Computed values

Calculations on the neutral germanium vacancy (V_Ge) (site 2 of 5) in Ge5C (P-1) (24-atom supercell) with WC yield a density of states within about 0.4 eV of the Fermi energy of 0.222 states/eV per atom. With PBE, we obtain for a neutral V vacancy in VF2 (P42/mnm) (24-atom cell, V-rich) a formation enthalpy of -0.9 eV. With PBEsol, we obtain for a neutral phosphorus-on-aluminum antisite defect (P_Al) in ordered In0.75Al0.25P0.75Sb0.25 (R3m) (32 atoms per supercell, pure elements as reference) (remark: doubtful: it includes the strain energy of another functional's geometry) a formation enthalpy of 2.2 eV. Calculations on the neutral zirconium vacancy (V_Zr) in a sheet of ZrS2 (36-atom supercell) with PBE yield a valence band maximum below the vacuum level of 6.3 eV. Calculations on ordered MoSe1.75S0.25 (R3m) with PBE+D3(BJ) yield a formation enthalpy of -0.7 eV per atom. Calculations on ordered Ni2Ge0.5Si0.5 (Pmn21) with PBEsol yield a density of states within about 0.4 eV of the Fermi energy of 0.435 states/eV per atom. With MACE-MPA-0 (machine-learned potential), we obtain for Cl substituting for O (4-fold site) in AgCu7O4 (P2/m) (1 in 8) an energy of substitution of 1.9 eV. Calculations on a (001)-oriented beta-GaAlO3 surface (slab thickness = 22.4 Å) with PBE+D4 (remark: doubtful: it includes the strain energy of another functional's geometry) yield a surface energy σ of 2.4 J/m2.